erbium cobalt silicide ErCoSi2 (Cmcm, #63)
functional: DFT-r2SCAN
room-temperature resistivity: 22.0 μΩ·cm